Calculated properties

When CaLuZn in I4mm is calculated with r²SCAN+SOC, the energy of formation is -0.16 eV/atom.

When Cd4Br5Cl3 in Pm is calculated with rVV10, the energy of formation is -1.18 eV/atom.

When Co6Zn3Si2Ge in Cmmm is calculated with r2SCAN meta-GGA, the energy of formation is -0.16 eV/atom.

We ran DFT (PBEsol) on GaNbPd in I4mm and found that its energy of formation is -0.49 eV/atom.

When PtS4Se4Sn3 in P3m1 is calculated with rVV10, the energy of formation is -0.41 eV/atom.

When AlY in Pm-3m is calculated with DFT (PBEsol), the energy of formation is -0.44 eV/atom.

We ran LAK on RaTe2 in C2/c (remark: doubtful: it includes the strain energy of another functional's geometry) and found that its energy of formation is -1.25 eV/atom.

We ran rVV10 on Ga4S2SeTe in Cm and found that its energy of formation is -0.57 eV/atom.

We ran HSE06 hybrid DFT on Al3Co5 in Im-3m and found that its energy of formation is -0.45 eV/atom.

In the lab, Ba2SiO4 (Pnma) shows a formation enthalpy of -3.3874 eV/atom (298 K). When orthorhombic Ba2SiO4 in Pnma is calculated with r²SCAN+rVV10, the energy of formation is -3.33 eV/atom.

We ran r2SCAN meta-GGA on GeLi2Se4Zn in I-42m and found that its energy of formation is -0.89 eV/atom.

We ran HSE06+D3(BJ) on AlIn3Te6 in Cm and found that its energy of formation is -0.35 eV/atom.